Calculated properties

Lu4ReTe2 (I4/mcm) | r²SCAN+rVV10 | calculated band gap: 0.00 eV